diamond (C), substitutional N dopant next to a substitutional N dopant (N_C–N_C), most stable geometry for each charge state by HSE06 hybrid DFT → ΔE_f (q = 0) at a hydrostatic volume change ΔV/V_0 = -1.5% 58 meV, ΔE_f (q = 0) at a hydrostatic volume change ΔV/V_0 = +1.5% -58 meV, E_f(ε) − E_f(0) for charge state q = 0, biaxial strain ε = -2% in the (001) plane, most favorable orientation 113 meV, E_f(ε) − E_f(0) for charge state q = 0, biaxial strain ε = +2% in the (001) plane, most favorable orientation -158 meV, strain-induced shift in formation energy for the lowest-energy defect orientation, uniaxial stress along [110], -1% strain, q = 0 -92 meV, strain-induced shift in formation energy for the lowest-energy defect orientation, uniaxial stress along [110], +1% strain, q = 0 -162 meV
3C-SiC [F-43m], Co on Si's site, in its lowest form at each charge by HSE06 hybrid DFT (remark: the spin is unsure; not checked against measurements) → hydrostatic strain-induced shift in formation energy for charge state q = -1 at ΔV/V = -1.5%, with E_F at the valence band maximum 82 meV, hydrostatic strain-induced shift in formation energy for charge state q = -1 at ΔV/V = +1.5%, with E_F at the valence band maximum -82 meV, strain-induced change in formation energy of the defect in charge state -1 with the Fermi level at the valence band maximum, most favourable orientation, (001) biaxial strain of -2% -10 meV, strain-induced change in formation energy of the defect in charge state -1 with the Fermi level at the valence band maximum, most favourable orientation, (001) biaxial strain of +2% -348 meV, E_form(ε = -1%) − E_form(ε = 0), uniaxial σ ∥ [110], q = -1, E_F = E_V, lowest-energy orientation -48 meV, E_form(ε = +1%) − E_form(ε = 0), uniaxial σ ∥ [110], q = -1, E_F = E_V, lowest-energy orientation -89 meV
CuAu-I ordered InGaAs2, Ga vacancy next to a H interstitial defect (V_Ga–H_i), chemically ordered alloy, most stable configuration at every charge state by HSE06 hybrid DFT (remark: not checked against measurements) → hydrostatic strain-induced shift in formation energy for charge state q = -2 at ΔV/V = -1.5%, with E_F at the valence band maximum -47 meV, hydrostatic strain-induced shift in formation energy for charge state q = -2 at ΔV/V = +1.5%, with E_F at the valence band maximum 30 meV, change in defect formation energy at -2% biaxial strain in the (001) plane for charge state -2, with the Fermi level at the VBM -177 meV, change in defect formation energy at +2% biaxial strain in the (001) plane for charge state -2, with the Fermi level at the VBM 4 meV, ΔE_form (-1% strain, uniaxial stress ∥ [100] of tetragonal cell, q = -2, E_F at VBM, most stable orientation) -114 meV, ΔE_form (+1% strain, uniaxial stress ∥ [100] of tetragonal cell, q = -2, E_F at VBM, most stable orientation) -47 meV
diamond cubic Si [Fd-3m], substitutional B dopant next to a Cu interstitial defect (B_Si–Cu_i), most stable geometry for each charge state by HSE06 hybrid DFT → ΔE_f (q = 0) at a hydrostatic volume change ΔV/V_0 = -1.5% -98 meV, ΔE_f (q = 0) at a hydrostatic volume change ΔV/V_0 = +1.5% 93 meV, E_f(ε) − E_f(0) for charge state q = 0, biaxial strain ε = -2% in the (001) plane, most favorable orientation -168 meV, E_f(ε) − E_f(0) for charge state q = 0, biaxial strain ε = +2% in the (001) plane, most favorable orientation 150 meV, strain-induced shift in formation energy for the lowest-energy defect orientation, uniaxial stress along [110], -1% strain, q = 0 -43 meV, strain-induced shift in formation energy for the lowest-energy defect orientation, uniaxial stress along [110], +1% strain, q = 0 31 meV
rutile SnO2 [P42/mnm], Al at the Sn position next to an O vacancy (Al_Sn–V_O), most stable geometry for each charge state by HSE06 hybrid DFT (remark: the supercell may bias an open shell's anisotropy; not checked against measurements) → hydrostatic strain-induced shift in formation energy for charge state q = +2 at ΔV/V = -1.5%, with E_F at the valence band maximum -103 meV, hydrostatic strain-induced shift in formation energy for charge state q = +2 at ΔV/V = +1.5%, with E_F at the valence band maximum 80 meV, change in defect formation energy at -2% biaxial strain in the (001) plane for charge state +2, with the Fermi level at the VBM -228 meV, change in defect formation energy at +2% biaxial strain in the (001) plane for charge state +2, with the Fermi level at the VBM 73 meV, E_form(ε = -1%) − E_form(ε = 0), uniaxial σ ∥ [100], q = +2, E_F = E_V, lowest-energy orientation -26 meV, E_form(ε = +1%) − E_form(ε = 0), uniaxial σ ∥ [100], q = +2, E_F = E_V, lowest-energy orientation 6 meV
alpha-MoSi2, Pd at the Mo position (Pd_Mo) by DFT (PBEsol) (remark: not checked against measurements) → formation energy relative to the unstrained crystal at -1.5% hydrostatic volume strain 45 meV, formation energy relative to the unstrained crystal at +1.5% hydrostatic volume strain -48 meV, formation energy shift under -2% in-plane biaxial strain on (001) 111 meV, formation energy shift under +2% in-plane biaxial strain on (001) -186 meV, change in defect formation energy at -1% strain under uniaxial stress along [100] 20 meV, change in defect formation energy at +1% strain under uniaxial stress along [100] -36 meV
zinc-blende GaP [F-43m], P self-interstitial (P_i), most stable geometry for each charge state by HSE06 hybrid DFT (remark: not checked against measurements) → hydrostatic strain-induced shift in formation energy for charge state q = -1 at ΔV/V = -1.5%, with E_F at the valence band maximum 183 meV, hydrostatic strain-induced shift in formation energy for charge state q = -1 at ΔV/V = +1.5%, with E_F at the valence band maximum -180 meV, strain-induced change in formation energy of the defect in charge state -1 with the Fermi level at the valence band maximum, most favourable orientation, (001) biaxial strain of -2% -42 meV, strain-induced change in formation energy of the defect in charge state -1 with the Fermi level at the valence band maximum, most favourable orientation, (001) biaxial strain of +2% -584 meV, E_form(ε = -1%) − E_form(ε = 0), uniaxial σ ∥ [110], q = -1, E_F = E_V, lowest-energy orientation -48 meV, E_form(ε = +1%) − E_form(ε = 0), uniaxial σ ∥ [110], q = -1, E_F = E_V, lowest-energy orientation -143 meV
NiSi2 [Fm-3m], Fe at the Ni position (Fe_Ni) by DFT (PBEsol) (remark: not checked against measurements) → formation energy relative to the unstrained crystal at -1.5% hydrostatic volume strain -72 meV, formation energy relative to the unstrained crystal at +1.5% hydrostatic volume strain 70 meV, formation energy shift under -2% in-plane biaxial strain on (001) -41 meV, formation energy shift under +2% in-plane biaxial strain on (001) 72 meV, change in defect formation energy at -1% strain under uniaxial stress along [100] -5 meV, change in defect formation energy at +1% strain under uniaxial stress along [100] 11 meV
β-Si3N4, B at the Si position next to a N vacancy (B_Si–V_N), most stable geometry for each charge state by HSE06 hybrid DFT (remark: not checked against measurements) → ΔE_f (q = 0) at a hydrostatic volume change ΔV/V_0 = -1.5% -212 meV, ΔE_f (q = 0) at a hydrostatic volume change ΔV/V_0 = +1.5% 190 meV, strain-induced shift in formation energy under -2% in-plane biaxial strain on (001), charge state q = 0 -386 meV, strain-induced shift in formation energy under +2% in-plane biaxial strain on (001), charge state q = 0 189 meV, strain-induced shift in formation energy for the lowest-energy defect orientation, uniaxial stress along [100], -1% strain, q = 0 -152 meV, strain-induced shift in formation energy for the lowest-energy defect orientation, uniaxial stress along [100], +1% strain, q = 0 -44 meV
ferroelectric orthorhombic HfO2, Ta at the Hf position (Ta_Hf), most stable geometry for each charge state by HSE06 hybrid DFT (remark: the supercell may bias an open shell's anisotropy; not checked against measurements) → ΔE_f (q = 0) at a hydrostatic volume change ΔV/V_0 = -1.5% -38 meV, ΔE_f (q = 0) at a hydrostatic volume change ΔV/V_0 = +1.5% 39 meV, strain-induced shift in formation energy under -2% in-plane biaxial strain on (001), charge state q = 0 -101 meV, strain-induced shift in formation energy under +2% in-plane biaxial strain on (001), charge state q = 0 55 meV, formation energy relative to the unstrained crystal at -1% strain under [100] uniaxial stress, defect charge 0 -27 meV, formation energy relative to the unstrained crystal at +1% strain under [100] uniaxial stress, defect charge 0 9 meV
wurtzite GaN [P63mc], As on N's site next to a vacancy of Ga, in its lowest form at each charge by HSE06 hybrid DFT (remark: not checked against measurements) → hydrostatic strain-induced shift in formation energy for charge state q = -3 at ΔV/V = -1.5%, with E_F at the valence band maximum 257 meV, hydrostatic strain-induced shift in formation energy for charge state q = -3 at ΔV/V = +1.5%, with E_F at the valence band maximum -267 meV, change in defect formation energy at -2% biaxial strain in the (001) plane for charge state -3, with the Fermi level at the VBM 256 meV, change in defect formation energy at +2% biaxial strain in the (001) plane for charge state -3, with the Fermi level at the VBM -852 meV, E_form(ε = -1%) − E_form(ε = 0), uniaxial σ ∥ [100], q = -3, E_F = E_V, lowest-energy orientation -71 meV, E_form(ε = +1%) − E_form(ε = 0), uniaxial σ ∥ [100], q = -3, E_F = E_V, lowest-energy orientation -195 meV
body-centered cubic Nb, substitutional Mg dopant (Mg_Nb) by DFT (PBEsol) (remark: this method makes the host too soft in shear; a doubtful electronic state; this method missed its lab check) → formation energy relative to the unstrained crystal at -1.5% hydrostatic volume strain 25 meV, formation energy relative to the unstrained crystal at +1.5% hydrostatic volume strain -32 meV, formation energy shift under -2% in-plane biaxial strain on (110) 14 meV, formation energy shift under +2% in-plane biaxial strain on (110) -3 meV, change in defect formation energy at -1% strain under uniaxial stress along [100] 4 meV, change in defect formation energy at +1% strain under uniaxial stress along [100] -8 meV
hcp Ru [P63/mmc], Ag on Ru's site by DFT (PBEsol) (remark: this method missed its lab check) → formation energy relative to the unstrained crystal at -1.5% hydrostatic volume strain 88 meV, formation energy relative to the unstrained crystal at +1.5% hydrostatic volume strain -89 meV, formation energy shift under -2% in-plane biaxial strain on (001) 122 meV, formation energy shift under +2% in-plane biaxial strain on (001) -136 meV, change in defect formation energy at -1% strain under uniaxial stress along [100] 21 meV, change in defect formation energy at +1% strain under uniaxial stress along [100] -26 meV
wurtzite ZnO, Na at the Zn position next to a H interstitial defect (Na_Zn–H_i), most stable geometry for each charge state by HSE06 hybrid DFT (remark: not checked against measurements) → ΔE_f (q = 0) at a hydrostatic volume change ΔV/V_0 = -1.5% 127 meV, ΔE_f (q = 0) at a hydrostatic volume change ΔV/V_0 = +1.5% -129 meV, strain-induced shift in formation energy under -2% in-plane biaxial strain on (001), charge state q = 0 157 meV, strain-induced shift in formation energy under +2% in-plane biaxial strain on (001), charge state q = 0 -198 meV, strain-induced shift in formation energy for the lowest-energy defect orientation, uniaxial stress along [100], -1% strain, q = 0 19 meV, strain-induced shift in formation energy for the lowest-energy defect orientation, uniaxial stress along [100], +1% strain, q = 0 -35 meV
anatase TiO2 [I41/amd], Ge on Ti's site, in its lowest form at each charge by HSE06 hybrid DFT (remark: not checked against measurements) → ΔE_f (q = 0) at a hydrostatic volume change ΔV/V_0 = -1.5% -44 meV, ΔE_f (q = 0) at a hydrostatic volume change ΔV/V_0 = +1.5% 41 meV, strain-induced shift in formation energy under -2% in-plane biaxial strain on (001), charge state q = 0 -81 meV, strain-induced shift in formation energy under +2% in-plane biaxial strain on (001), charge state q = 0 63 meV, strain-induced shift in formation energy for the lowest-energy defect orientation, uniaxial stress along [100], -1% strain, q = 0 -15 meV, strain-induced shift in formation energy for the lowest-energy defect orientation, uniaxial stress along [100], +1% strain, q = 0 14 meV
HfZrO4 [Pc], Ti at the Hf position (Ti_Hf), chemically ordered alloy, most stable configuration at every charge state by HSE06 hybrid DFT (remark: the supercell may bias an open shell's anisotropy; not checked against measurements) → hydrostatic strain-induced shift in formation energy for charge state q = -2 at ΔV/V = -1.5%, with E_F at the valence band maximum 80 meV, hydrostatic strain-induced shift in formation energy for charge state q = -2 at ΔV/V = +1.5%, with E_F at the valence band maximum -72 meV, change in defect formation energy at -2% biaxial strain in the (001) plane for charge state -2, with the Fermi level at the VBM 52 meV, change in defect formation energy at +2% biaxial strain in the (001) plane for charge state -2, with the Fermi level at the VBM -80 meV, change in defect formation energy at -1% strain under uniaxial stress along [100], charge state -2, Fermi level at the VBM -41 meV, change in defect formation energy at +1% strain under uniaxial stress along [100], charge state -2, Fermi level at the VBM 35 meV